Simulation summary

Task: estimate the r2SCANh result for In5 O12 Y3 in Ia-3d, #230.
Answer: ion-clamped dielectric constant 3.95, lowest optical phonon frequency at Γ 62 cm⁻¹ and maximum zone-center phonon frequency with LO-TO splitting 701 cm⁻¹

Q: What does r2SCAN meta-GGA give for Au1 Hf1 Ni1 in P-6m2, #187?
A: The density is 14.60 g/cm³, the energy relative to the most stable decomposition products is 239 meV per atom, the crystal binding energy relative to isolated atoms is 5.14 eV/atom and the DOS at the Fermi level is 0.78 per eV per atom.

Q: What does r2SCAN meta-GGA give for Au2 Pt3 in R-3m, #166 (remark: the magnetic order is undecided)?
A: The net spin moment is 0.2 Bohr magnetons per atom.

Task: estimate the an optimally tuned hybrid (PBE-based, with a spin-orbit correction) result for La3 S6 Sn1 in Cm, #8.
Answer: calculated lowest direct band gap minus fundamental band gap from the optimally tuned hybrid 0.03 eV

Task: estimate the r2SCAN meta-GGA result for Au1 Ir1 Th2 in R-3m, #166.
Answer: volume per atom 27 Å³/atom

Task: estimate the isotropic Eliashberg theory in r2SCAN result for Al3 Ca2 Rh1 in P6_3/mmc, #194.
Answer: isotropic Eliashberg Tc (r2SCAN, SOC-corrected where applicable) 0.2 K

Task: estimate the r2SCAN meta-GGA result for ordered ZnSiAs0.5P1.5 in C2, #5.
Answer: net spin moment 0.0 Bohr magnetons per atom

Q: What does phonons at Γ and the response to a field (r2SCAN) give for Ag2MgSiTe4 in I-4 (temperature: 600, bands: hse06, carriers: electrons, doping: 19)?
A: The static dielectric constant εs (AMSET input) is 9.8 and the effective polar optical phonon energy ħω_po is 23 meV.

Task: estimate the HSE06+D3 result for In1 Sb1 Te4 in P-1, #2.
Answer: calculated band gap Eg 0.0 eV

Q: What does PBE0 give for Ga4 K2 O7 in C222_1, #20 (remark: without LO-TO splitting)?
A: The highest optical phonon frequency at Γ is 871 cm⁻¹.

Task: estimate the r2SCAN meta-GGA result for the (11-23) facet of Hf6 O1 in R-3, #148.
Answer: WF 3.9 eV

Task: estimate the r2SCAN+rVV10 result for La4SiO2 in Cmcm.
Answer: calculated band gap Eg 0.0 eV